* amorphous La31.6Mg10.5O57.9: DFT-r2SCAN (remark: a learned potential made the glass) static dielectric constant 24.1